Computed values

a (100)-oriented AgSO$_{4}$ surface (No. 82) (5.9 Å film) was studied in DFT (PBEsol), where its electronic DOS in a window of about ±0.2 eV centered on the Fermi energy equals 0.608 states/eV per atom.
Within rVV10, TaSnS4 (P21/m) is found to have an electronic DOS in a window of about ±0.4 eV centered on the Fermi energy of 0.281 states/eV per atom, a Voigt–Reuss–Hill shear modulus of 24.66 GPa, a VRH Young's modulus of 61.37 GPa and an isotropic Poisson ratio (VRH) of 0.244.
RhCoRu2Ni2 (Cm) was studied in r2SCAN meta-GGA, where its atomic volume equals 12 Å³ per atom.
A neutral Pt-on-Al antisite (site 2 of 2) in TaPt12Al3 (P4/mmm) (32-atom cell) was studied in DFT (PBEsol), where its electronic DOS in a window of about ±0.4 eV centered on the Fermi energy equals 0.577 states/eV per atom.
Within DFT (PBEsol), the (010) surface of MgF2 (Pbcn) (8.3 Å film) is found to have a valence band maximum below the vacuum level of 8.6 eV.
Within HSE06 hybrid DFT, a (010)-oriented Mg$_{2}$Nb$_{2}$O$_{7}$ surface (No. 12) (4.4 Å film) is found to have a conduction band minimum below the vacuum level of 2.3 eV.
Within DFT (PBEsol), a (001)-oriented Nb$_{4}$Au surface (No. 12) (10.8 Å film) is found to have a calculated electronic band gap of 0.0 eV.
The (101) surface of AgCu9 (P4/mmm) (5.1 Å film) was studied in r2SCAN meta-GGA, where its surface formation energy equals 1.7 J/m^2.